{"compound": "monoclinic hafnia", "system": "complex of Sn substituting for Hf and Sn substituting for Hf (SnHf–SnHf), lowest-energy configuration for each charge state", "method": "HSEsol", "remark": "not checked against measurements", "minimum eigenvalue of the elastic dipole tensor P(q = -2), electron chemical potential at the VBM (positive for a defect that expands the host) [eV]": 14.3, "intermediate principal value of the elastic dipole tensor (positive = expansive) for charge state -2, Fermi level at the VBM [eV]": 20.1, "P_max(q = -2, EF = E_VBM), largest eigenvalue of the elastic dipole tensor (positive = expansion) [eV]": 32.4}
{"compound": "α-Al2O3", "space_group": "R-3c", "system": "Ca on Al's site next to Si on Al's site, in its lowest form at each charge", "method": "DD-r2SCAN", "remark": "the supercell may bias an open shell's anisotropy; not checked against measurements", "minimum eigenvalue of the elastic dipole tensor P(q = +1), electron chemical potential at the VBM (positive for a defect that expands the host) [eV]": 11.5, "intermediate principal value of the elastic dipole tensor (positive = expansive) for charge state +1, Fermi level at the VBM [eV]": 15.9, "P_max(q = +1, EF = E_VBM), largest eigenvalue of the elastic dipole tensor (positive = expansion) [eV]": 19.6}
{"compound": "4H-silicon carbide", "space_group": "P6_3mc", "system": "complex of Cl substituting for C and vanadium substituting for Si, lowest-energy configuration for each charge state", "method": "DFT (r2SCAN)", "remark": "not checked against measurements", "minimum eigenvalue of the elastic dipole tensor P(q = +3), electron chemical potential at the VBM (positive for a defect that expands the host) [eV]": 0.0, "intermediate principal value of the elastic dipole tensor (positive = expansive) for charge state +3, Fermi level at the VBM [eV]": 27.3, "P_max(q = +3, EF = E_VBM), largest eigenvalue of the elastic dipole tensor (positive = expansion) [eV]": 27.9}
{"compound": "wurtzite GaN", "space_group": "P63mc", "system": "Mn on Ga's site next to interstitial H, in its lowest form at each charge", "method": "DD-r2SCAN", "remark": "not checked against measurements", "minimum eigenvalue of the elastic dipole tensor P(q = +1), electron chemical potential at the VBM (positive for a defect that expands the host) [eV]": 5.2, "intermediate principal value of the elastic dipole tensor (positive = expansive) for charge state +1, Fermi level at the VBM [eV]": 10.7, "P_max(q = +1, EF = E_VBM), largest eigenvalue of the elastic dipole tensor (positive = expansion) [eV]": 12.9}